{"formula": "LuSbTeY", "sg": "C2/m, #12", "xc": "r2SCAN+D3(BJ)-ATM", "volume [Å³/atom]": 28.3}